Calculated properties

manganese aluminum (MnAl) (space group Pm-3m), +2% biaxial strain in the (111) plane, other dimensions held
functional: PBEsol+DMFT
largest long-lived d-shell local moment in the paramagnetic state: 2.716 μB
largest instantaneous d-electron local moment: 3.067 μB

MnAu$_{2}$Ga (space group Fm-3m), +1.2% uniaxial strain along [110]
functional: PBEsol+DMFT
largest long-lived d-shell local moment in the paramagnetic state: 3.797 μB
largest instantaneous d-electron local moment: 3.891 μB

NaBTiO$_{4}$ (space group I-4)
functional: PBEsol+DMFT
largest long-lived d-shell local moment in the paramagnetic state: 0.000 μB
largest instantaneous d-electron local moment: 1.221 μB

ordered Hf$_{0.5}$Zr$_{0.5}$Mn$_{2}$ (space group F-43m), -1% uniaxial strain along [110]
functional: PBEsol+DMFT
largest long-lived d-shell local moment in the paramagnetic state: 0.810 μB
largest instantaneous d-electron local moment: 2.178 μB
mass enhancement m*/m: 1.810

Nb$_{2}$Co$_{5}$Ni (space group Cmmm)
functional: PBEsol+DMFT
largest long-lived d-shell local moment in the paramagnetic state: 0.469 μB
largest instantaneous d-electron local moment: 1.738 μB
mass enhancement m*/m: 1.698

TiPtAl (space group P6$_{3}$/mmc), -1.2% uniaxial strain along [11-20]
functional: PBEsol+DMFT
largest long-lived d-shell local moment in the paramagnetic state: 0.243 μB
largest instantaneous d-electron local moment: 1.619 μB
mass enhancement m*/m: 1.209

LuNi2B2C (space group I4/mmm), +1% uniaxial strain along [001]
functional: PBEsol+DMFT
largest long-lived d-shell local moment in the paramagnetic state: 0.060 μB
largest instantaneous d-electron local moment: 1.052 μB
mass enhancement m*/m: 1.171

Ta$_{2}$FeCoNi$_{4}$ (space group Cmmm)
functional: PBEsol+DMFT
largest long-lived d-shell local moment in the paramagnetic state: 1.153 μB
largest instantaneous d-electron local moment: 1.990 μB
mass enhancement m*/m: 1.988

MoFe$_{2}$Rh (space group I4/mmm)
functional: PBEsol+DMFT
largest long-lived d-shell local moment in the paramagnetic state: 0.685 μB
largest instantaneous d-electron local moment: 1.971 μB
mass enhancement m*/m: 1.731

Ni$_{3}$Co$_{2}$Cu (space group P-3m1)
functional: PBEsol+DMFT
largest long-lived d-shell local moment in the paramagnetic state: 1.675 μB
largest instantaneous d-electron local moment: 1.879 μB

NbNi$_{3}$ (space group Fmmm)
functional: PBEsol+DMFT
largest long-lived d-shell local moment in the paramagnetic state: 0.047 μB
largest instantaneous d-electron local moment: 1.744 μB
mass enhancement m*/m: 1.267

CoRu$_{7}$ (space group Fm-3m)
functional: PBEsol+DMFT
largest long-lived d-shell local moment in the paramagnetic state: 0.256 μB
largest instantaneous d-electron local moment: 1.590 μB
mass enhancement m*/m: 1.277